DFT results

Calculations on the C_i (q = 0) defect in Sc3HfAl8 (space group P3m1) (36-atom cell, from the pure elements) with optPBE-vdW (remark: doubtful: it includes the strain energy of another functional's geometry) yield a formation energy of 1.3 eV.

Calculations on the N_i (q = 0) defect in TaNb6In (space group Pm-3) (32-atom cell, from the pure elements) with r²SCAN yield a formation energy of -1.4 eV.

With GAM, we obtain for the Va_Ba (q = 0) defect in BaFeNiP2 (space group C2) (30-atom cell, from the pure elements) (remark: doubtful: it includes the strain energy of another functional's geometry) a formation energy of 1.5 eV.

Calculations on the Va_C (q = 0) defect (site 4 of 4) in AgC4NH3I (space group P-1) (60-atom cell, from the pure elements) with rVV10 yield a formation energy of 3.3 eV.

With r²SCAN, we obtain for a neutral Sb vacancy (5-fold site) in LaIrRhSb2 (space group P4/nmm) (30-atom cell, from the pure elements) a formation energy of 4.2 eV.

With LDA, we obtain for a neutral S vacancy (site 3 of 5) in Mg2Pb5S5Se2 (space group Cm) (42-atom cell, from the pure elements) (remark: doubtful: it includes the strain energy of another functional's geometry) a formation energy of 2.4 eV.

With HSE06, we obtain for the Ge_Hg (q = 0) defect in HgGeF6 (space group R-3) (32-atom cell, from the pure elements) (remark: doubtful: it includes the strain energy of another functional's geometry) a formation energy of -1.3 eV.

Calculations on a neutral Mg vacancy (next to 4 Mg and 12 Zn) in Mg3RuZn8 (space group P3m1) (36-atom cell, from the pure elements) with vdW-DF-cx (remark: doubtful: it includes the strain energy of another functional's geometry) yield a formation energy of 2.1 eV.

Calculations on the In_Ga (q = 0) defect (next to 3 As and 1 Sb) in In2Ga3As3Sb2 (space group Cm) (30-atom cell, from the pure elements) with HSE06 (remark: doubtful: it includes the strain energy of another functional's geometry) yield a formation energy of 0.1 eV.

Calculations on the Va_Co (q = 0) defect in MnFe4Co3 (space group R-3m) (32-atom cell, from the pure elements) with SevenNet-0 (machine-learned potential) yield a formation energy of 0.9 eV.

Calculations on the Ag_Sc (q = 0) defect in ScHfAg4 (space group P4/mmm) (24-atom cell, from the pure elements) with rMS-RPBEl yield a formation energy of 1.8 eV.

With HSE06, we obtain for the Ni_Mo (q = 0) defect in MoNi2Si2 (space group P4/mbm) (30-atom cell, from the pure elements) (remark: doubtful: it includes the strain energy of another functional's geometry) a formation energy of 0.4 eV.